Calculated properties

Crystal, Space group, Method, Remark, Heat of formation [eV atom⁻¹]
CoGe2Sc3Sn3, "P-62m, hexagonal", DFT-LDA, doubtful: it includes the strain energy of another functional's geometry, -0.5
VTiTaC3, Imm2, r2SCAN meta-GGA, -, -0.8
Ir2Mn, "C2/m, monoclinic", DFT-LDA, not the ground state; doubtful, -0.2
LaLi5, "F-43m, cubic", DFT (PBEsol), -, 0.1
Ba2O6SbTa, "C2/m, monoclinic", HSE06 hybrid DFT, -, -2.6
CoCrIrSn, "F-43m, cubic", SevenNet-0 (machine-learned potential), -, 0.0
F6LiNaTi, "P312, trigonal", WC, -, -3.2
Cr2Li3MgPd18, "I4mm, tetragonal", SevenNet-0 (machine-learned potential), not the ground state, -0.3
IrCoZnGa, F-43m, RPA@r2SCAN, doubtful: it includes the strain energy of another functional's geometry, -0.3
InPd4BiSb2, Cc, DFT (PBEsol), -, -0.4
Co5MnP, "P4/mmm, tetragonal", DFT (PBEsol), -, -0.2
Li2PbSnO4, P-6m2, MACE-MPA-0 (machine-learned potential), -, -1.6
CoNi3Pd3, "R3m, rhombohedral", SevenNet-0 (machine-learned potential), -, 0.1
Al8As3PSb4, "C2, monoclinic", r2SCAN meta-GGA, -, -0.4
AgGaO4Zn2, "Aem2, orthorhombic", SevenNet-0 (machine-learned potential), -, -1.3
Cd3S2Se3Sn2, "R3m, rhombohedral", r2SCAN meta-GGA, -, -0.6